Simulation summary

At the r2SCAN-D4//ωB97X-D3(BJ) level, the gas-phase dissociative ionization e⁻ + HfEt → Hf + C2H5⁺ + 2 e⁻ (remark: not checked against measurements; an atom's spin-orbit lowering may be too small) shows a 0 K thermochemical limit for the reaction of 10.90 eV.

According to B2GP-PLYP-D3(BJ)//ωB97X-D3(BJ), the gas-phase dissociative ionization e⁻ + InH(OEt) → InH + OEt⁺ (rearranged) + 2 e⁻ (remark: not checked against measurements) has a 0 K thermochemical limit for the reaction of 8.13 eV.

According to PBE0-D3(BJ)//ωB97X-D3(BJ), the gas-phase dissociative electron attachment e⁻ + MgCpH → MgH⁻ + Cp (remark: not checked against measurements) has a 0 K thermochemical limit for the reaction of 2.75 eV.

At the ωB97M-V//ωB97X-D3(BJ) level, the gas-phase dissociative electron attachment e⁻ + Si(O)MeF → SiOF⁻ + CH3 (remark: not checked against measurements) shows a 0 K thermochemical limit for the reaction of 0.82 eV.